Computed values

| formula | method | remark | result |
|---|---|---|---|
| a-Si23.7Ti4.5B3.8Al2.4O65.6 | r2SCAN+rVV10 | a learned potential made the glass | mass density ρm 2.414 g/cm^3; Young's modulus of elasticity 61.888 GPa; average cation coordination 3.971; mean bond length 1.640 angstrom; formation energy per atom -2.963 eV atom⁻¹ |
| a-Zn16.7Sn13Ga11O59.3 | r2SCAN+rVV10 | a learned potential made the glass | harmonic phonon specific heat at 500 K 0.514 kJ/(kg K); harmonic phonon specific heat at 600 K 0.531 kJ/(kg K) |
| FeTaSiP amorphous alloy (atomic ratio Fe:Ta:Si:P = 69:10:16:5) | r²SCAN | a learned potential made the glass | dens. 8.31 g/cm^3 |
| amorphous carbon (3.079 g/cc) | r2SCAN+rVV10 | a learned potential made the glass | harmonic phonon specific heat at 500 K 1.21 kJ/(kg K); harmonic phonon specific heat at 600 K 1.40 kJ/(kg K) |
| a-GeSiTeSe (atomic ratio Ge:Si:Te:Se = 49:8:29:14) | r2SCAN+rVV10 | a learned potential made the glass | harmonic phonon specific heat at 100 K 0.201 kJ/(kg K); harmonic phonon specific heat at 150 K 0.239 kJ/(kg K); harmonic phonon specific heat at 200 K 0.258 kJ/(kg K); harmonic phonon specific heat at 250 K 0.268 kJ/(kg K); harmonic phonon specific heat at 300 K 0.274 kJ/(kg K); harmonic phonon specific heat at 400 K 0.281 kJ/(kg K) |
| a-GeSe (atomic ratio Ge:Se = 36:64) | r2SCAN+rVV10 | a learned potential made the glass; this method failed its lab check; its conductivities tend to be low | Allen-Feldman thermal conductivity at 100 K 0.142 W/mK; Allen-Feldman thermal conductivity at 150 K 0.153 W/mK; Allen-Feldman thermal conductivity at 200 K 0.159 W/mK; Allen-Feldman thermal conductivity at 250 K 0.162 W/mK; Allen-Feldman thermal conductivity at 400 K 0.165 W/mK; Allen-Feldman thermal conductivity at 500 K 0.166 W/mK |
| a-Sn24.7Hf8.7O66.7 | r2SCAN+rVV10 | a learned potential made the glass | electronic contribution to the dielectric constant 4.29; relative permittivity εr (static) 16.3 |
| In₀.₆₆Sn₀.₂₃Al₀.₁₁O₁.₆₁ glass | r2SCAN+rVV10 | a learned potential made the glass | electronic contribution to the dielectric constant 4.21; relative permittivity εr (static) 14.9 |